First-principles data

F-terminated monoclinic HfO2(001) (7.6 bridging F/nm²), Cl atom (bonded to Si, and to Hf of the surface) of intact adsorbed SiMe3Cl, at a coverage of 0.95/nm² by HSE06 ΔSCF on r2SCAN+rVV10 geometries (remark: not checked against measurements; one of several forms of this termination; the surface is metastable, as it has a lower form; at best metastable, as a reacted form is lower) => Cl 2p3/2 core-electron binding energy (CEBE) shift referenced to Cl attached to Si in an isolated Si(CH3)3Cl molecule 0.35 eV
SiO2(101) (α-cristobalite, OSiMe3: 2.4 nm⁻², OH: 2.4 nm⁻²), Cl atom (bonded to Al; one of 2 alike) of intact adsorbed AlMeCl2, at a coverage of 0.61/nm² by PBEsol ΔSCF on r2SCAN+rVV10 geometries (remark: not checked against measurements; one of several forms of this termination) => core-level Cl 2p3/2 binding-energy shift (relative to Cl bonded to Al in gaseous AlMeCl2) -2.30 eV